Within PBEsol, Ir3Si (space group I4/mcm, tetragonal) is found to have a clean-limit coherence length of 180 nm, a λ_ep⟨(ħω)²⟩ of 196 meV², a Fermi-surface variation of the superconducting energy gap Δ of 45 %, a defect-free London length λ_L of 104 nm and an electron-phonon-coupling-weighted log-average phonon energy of 17.4 meV.
Cs4ZnSbCl3 (space group Pmn21) was studied in r²SCAN, where its electron effective mass m* equals 0.28 m_0.
TlInS2 (space group R-3m, rhombohedral) was studied in r²SCAN, where its maximum eigenvalue of the hole effective-mass tensor equals 1.95 m_0, its energy separation between the highest and second-highest valence bands at the VBM k-point equals 1.14 eV, its minimum CB to CB+1 separation ΔE_min around the CBM equals 1.33 eV and its smallest energy separation to the next band among states near the valence band maximum equals 0.95 eV.
NaBa3N (space group P63/mmc) was studied in r2SCAN+rVV10, where its width of the photon-energy interval showing hyperbolic behaviour equals 0.00 eV, its C* value in CIELAB colour space equals 17, its color coordinate L* equals 60, its redness (a*) equals 16, its yellowness (b*) equals 6 and its lowest principal plasma energy equals 2.38 eV.
KBiNb2O7 (space group P1) was studied in HSE06, where its magnetic moment equals 0.0 Bohr magnetons per atom.
LuCo (space group Pm-3m) was studied in LDA, where its volume per atom equals 16 Å3/atom.
Within r2SCAN+rVV10, Li2AgB2 (space group R-3m, rhombohedral) is found to have a magnetic moment of 0.0 Bohr magnetons per atom.
Within r²SCAN, Tc5ZnGa3Si6 (space group C2, monoclinic) is found to have a ΔH_f of -0.5 eV per atom.